Calculated properties

[rev-vdW-DF2//r²SCAN+rVV10] SiCl4 adsorbed on amorphous SiO2 with 4.1 OH per nm², coverage 0.69 per nm², intact (remark: the same calculation in r2SCAN+rVV10 missed its lab check; one small patch, and a learned potential made the glass; the surface is metastable, as it has a lower form): adsorption energy, negative when adsorption is favourable = -0.56 eV